compound, symmetry, case, functional, remark, result
Zn₃Au₂Y₃, No. 63, "(110) face, 8.1 Å film", r2SCAN+SOC, -, work function 3.5 eV
K₄Ag₂SbBi, No. 38, "neutral V(Ag) defect, 32-atom cell, from the pure elements", PBEsol, doubtful, formation enthalpy 0.8 eV